r2SCAN meta-GGA gives the (011) TiAsTe surface in Immm (remark: on (011), N next to Ti, H to As and Ti) an energy of NH3's fragments side by side in r2SCAN of 1.12 eV.
r2SCAN meta-GGA predicts that the (010) CaAg2Bi2 surface in Cmcm (remark: on the Ca side of (010), N next to Ca, H to Ag and Ca) has an energy of NH3's fragments side by side in r2SCAN of 0.31 eV.
r2SCAN meta-GGA gives the (110) surface of ZrZn in Pm-3m (remark: on (110), N next to Zr, H to Zn and Zr) an energy of NH3's fragments side by side in r2SCAN of -2.67 eV.
r2SCAN meta-GGA predicts that the (111) ScCoC2 surface in P4/nmm (remark: on (111), nearest to Co) has an energy of NH3's fragments side by side in r2SCAN of -1.33 eV.